According to ωB97M-V/SMD//B3LYP-D4, the first intermediate in the aqueous cleavage of the Ti-O bond of TiF3-OTi(OH)3 (a cluster model of TiO2) by H3PO4 (3 further explicit waters, etchant at 1 mol/L, a path on which the metal first binds the new group; at this point: with the bond whole and a new group other than water on the metal) has a WBI(Ti–O_leaving) of 0.68. At the ωB97M-V/SMD//B3LYP-D4 level, the second transition state in the aqueous cleavage of the Ti-O bond of Ti(OH)3-OTi(OH)3 (a cluster model of TiO2) by HF (1 further explicit water, etchant at 1 mol/L, a path on which the metal first binds the new group; at this point: Ti-O breaks) shows a WBI(Ti–O_leaving) of 0.07, an intrinsic atomic orbital (IAO) charge on the Ti center of 1.46 e and a partial charge on the leaving oxygen from intrinsic atomic orbital analysis of -0.77 e. According to ωB97M-V/SMD//B3LYP-D4, the second transition state in the aqueous cleavage of the Ti-O bond of Ti(OH)3-OTi(OH)3 (a cluster model of TiO2) by H2SO4 (3 further explicit waters, etchant at 1 mol/L, its parts already together, a path on which the metal first binds the new group; at this point: H transfer) has a WBI(Ti–O_leaving) of 0.61, an intrinsic atomic orbital (IAO) charge on the Ti center of 1.48 e and a partial charge on the leaving oxygen from intrinsic atomic orbital analysis of -0.78 e. At the ωB97M-V/SMD//B3LYP-D4 level, the third transition state in the aqueous cleavage of the Ti-O bond of Ti(OH)3-OTi(OH)3 (a cluster model of TiO2) by HO2⁻ (keeping its O-O bond) (3 further explicit waters, etchant at 1 mol/L, a path on which the metal first binds the new group; at this point: H transfer) shows a WBI(Ti–O_leaving) of 1.23, an intrinsic atomic orbital (IAO) charge on the Ti center of 1.43 e and a partial charge on the leaving oxygen from intrinsic atomic orbital analysis of -0.76 e. According to ωB97M-V/SMD//B3LYP-D4, the first reaction intermediate formed when H<sub>3</sub>PO<sub>4</sub> breaks the Ti-O bond of Ti(OH)F<sub>2</sub>-OTi(OH)<sub>3</sub> (a model cluster for TiO<sub>2</sub>) in water (3 further explicit waters, etchant at 1 mol/L, a path on which the metal first binds the new group; at this point: with the bond whole and a new group other than water on the metal) has a WBI(Ti–O_leaving) of 1.12, an intrinsic atomic orbital (IAO) charge on the Ti center of 1.55 e and a partial charge on the leaving oxygen from intrinsic atomic orbital analysis of -0.66 e.